crystal & symmetry & system & method & remark & result \\
\hline
Cu6AlSn & Pmm2 & - & DFT-PBE & - & density of states within about 0.4 eV of the Fermi level 0.278 states/eV per atom \\
Nb$_4$VSe$_8$ & P6$_3$/mmc & phosphorus replacing selenium (P$_{Se}$) (3-fold site), sublattice concentration 1/16 & DFT-PBEsol & - & density of states within about 0.4 eV of the Fermi level 0.438 states/eV per atom; spin polarisation near the Fermi level 26.82 %; net spin moment of the cell 3.302 μB; largest spin moment on one atom 1.519 μB \\
ordered Zr$_{0.5}$Ti$_{0.5}$Si & Pmn2$_1$ & - & DFT-PBE & - & density of states within about 0.4 eV of the Fermi level 0.386 states/eV per atom \\
Y$_2$PtZn & P4/mmm & gallium replacing zinc (Ga$_{Zn}$), 10% Ga-doped & DFT-r2SCAN & - & density of states within about 0.4 eV of the Fermi level 0.536 states/eV per atom \\
MoVSTe$_3$ & P3m1 & neutral molybdenum on the vanadium site (Mo$_{V}$), supercell size: 24 atoms & PBE+D3(BJ) & - & density of states within about 0.4 eV of the Fermi level 0.415 states/eV per atom; spin polarisation near the Fermi level -16.58 %; net spin moment of the cell 1.344 μB; largest spin moment on one atom 0.419 μB \\
β-copper(II) diphosphate & C2/m & - & DFT-PBE & - & density of states within about 0.4 eV of the Fermi level 0.136 states/eV per atom; spin polarisation near the Fermi level -12.79 %; largest spin moment on one atom 0.633 μB \\
Li$_2$CSe$_3$ & P6$_3$/mcm & neutral native selenium interstitial (Se$_{i}$), supercell size: 36 atoms & DFT-PBE & - & density of states within about 0.4 eV of the Fermi level 0.163 states/eV per atom \\
YAg$_3$AuIn & R3m & - & DFT-PBEsol & - & density of states within about 0.4 eV of the Fermi level 0.156 states/eV per atom \\
ordered W$_{0.8}$Mo$_{0.2}$N & Amm2 & - & r2SCAN+SOC & - & density of states within about 0.4 eV of the Fermi level 0.516 states/eV per atom \\
TiNb$_2$Al$_9$ & C2/m & neutral carbon in an interstitial position (C$_{i}$), supercell size: 36 atoms & DFT-PBEsol & - & density of states within about 0.4 eV of the Fermi level 0.232 states/eV per atom \\
orthorhombic platinum monogermanide(010) surface & - & d$_{slab}$ = 5.6 Å & DFT-PBEsol & - & density of states within about 0.4 eV of the Fermi level 0.473 states/eV per atom \\
LiFeP & P4/nmm & neutral missing phosphorus atom (V$_{P}$), supercell size: 24 atoms & DFT-PBEsol & - & density of states within about 0.4 eV of the Fermi level 0.540 states/eV per atom; spin polarisation near the Fermi level -29.33 %; net spin moment of the cell 5.572 μB; largest spin moment on one atom 1.565 μB \\
Co$_2$NiSi$_6$ & P$\bar{3}$m1 & - & DFT-PBE & - & density of states within about 0.4 eV of the Fermi level 0.240 states/eV per atom \\
delta-titanium(III) nitride & - & neutral missing titanium atom (V$_{Ti}$), supercell size: 32 atoms & DFT-PBEsol & doubtful: the k-mesh, or the interpolation on it, may be too coarse & density of states within about 0.4 eV of the Fermi level 0.407 states/eV per atom \\
HfTi4S5Se5 & P3m1 & - & DFT-PBEsol & doubtful & density of states within about 0.4 eV of the Fermi level 0.259 states/eV per atom \\
IrAl$_5$Cu & P$\bar{6}$m2 & gold replacing aluminum (Au$_{Al}$) (site 6 of 6), 3.33% Au-doped & DFT-PBEsol & - & density of states within about 0.4 eV of the Fermi level 0.374 states/eV per atom \\
HfTi$_2$N$_3$ & I4/mmm & - & LAK & - & density of states within about 0.4 eV of the Fermi level 0.369 states/eV per atom \\
Cu3Se2 & P-421m & Cl substituting for Se, 25% Cl & MS2 & - & density of states within about 0.4 eV of the Fermi level 0.471 states/eV per atom \\
Pt$_3$Zn$_3$Ge$_2$ & Pm & indium replacing zinc (In$_{Zn}$) (next to 5 Pt and 1 Zn), sublattice concentration 1/12 & DFT-PBEsol & - & density of states within about 0.4 eV of the Fermi level 0.307 states/eV per atom \\
niccolite (nickel monoarsenide) & - & (11$\bar{2}$0) slab, d$_{slab}$ = 3.6 Å & DFT-PBEsol & - & density of states within about 0.4 eV of the Fermi level 0.516 states/eV per atom \\
ordered TlAlPSb$_{0.5}$As$_{0.5}$ & Pm & - & DFT-PBE & - & density of states within about 0.4 eV of the Fermi level 0.148 states/eV per atom; energy of mixing from TlAlPAs and TlAlPSb in the P3m1 structure 7.096 meV/atom \\
ordered Ba$_{0.5}$Sr$_{0.5}$GeO$_3$ & P4/mmm & neutral germanium on the strontium site (Ge$_{Sr}$), supercell size: 40 atoms & DFT-PBE & doubtful & density of states within about 0.4 eV of the Fermi level 0.038 states/eV per atom \\
Sr$_2$Ca$_2$InBi & Pmm2 & - & DFT-PBE & - & density of states within about 0.4 eV of the Fermi level 0.693 states/eV per atom; energy of mixing from Ca4InBi and Sr4InBi in the P4mm structure 1.763 meV/atom \\
HfNbCN & R3m & neutral N vacancy, 28-atom cell & LAK & - & density of states within about 0.4 eV of the Fermi level 0.338 states/eV per atom \\